When tetragonal LaPd$_2$P$_2$ (I4/mmm, No. 139) is calculated with DFT (r2SCAN), the formation energy is -1.1 eV/atom. We ran hybrid DFT (HSE06) on chalcopyrite-type CuPN$_2$ and found that its calculated band gap is 3.3 eV.